Q: What does PBEsol give for Al(Ir) in Ca4IrO6 (space group No. 167) (1 out of 4)?
A: The substitution energy is -5.29 eV.